{"formula": "TiBi2AlO6", "sg": "R3", "xc": "optPBE-vdW", "calculated band gap [eV]": 0.00}
{"formula": "monoclinic ScMnCl5", "sg": "C2/c", "case": "parallel spin alignment", "xc": "HSEsol", "calculated band gap [eV]": 4.31}
{"formula": "eta-AuSn4", "sg": "Ccce", "case": "+2.4% uniaxial strain parallel to [100]", "xc": "DFT (r2SCAN)", "density of states within about 0.2 eV of the Fermi level [states/eV per atom]": 0.423, "uniaxial stress, positive in tension [GPa]": 1.141}
{"formula": "monoclinic YInTa2O8", "sg": "P2", "xc": "HSE06+BSE", "binding energy of the lowest direct exciton [eV]": 0.680, "reflectance at 589 nm [%]": 13.59, "refractive index at 589 nm": 2.168}
{"formula": "cubic neptunium monosulfide", "sg": "Fm-3m", "case": "biaxial ε_∥ = +2.4%, (001) plane", "xc": "DFT-PBEsol", "volume [Å³ per atom]": 20.6}
{"formula": "tetragonal ordered CdGe0.5Si0.5N2", "sg": "I-4", "xc": "PET-OMAD-S (machine-learned potential)", "remark": "without LO-TO splitting", "highest zone-center phonon frequency [cm⁻¹]": 821}
{"formula": "SnIrF6", "sg": "R-3", "case": "on the lattice of PbIrF6", "xc": "DFT (LDA)", "net magnetic moment [μB per atom]": 0.02}
{"formula": "W3MoO12", "sg": "Pmm2", "xc": "DFT (r2SCAN)", "remark": "doubtful", "hole mass (harmonic mean over directions) [m_e]": 1.612}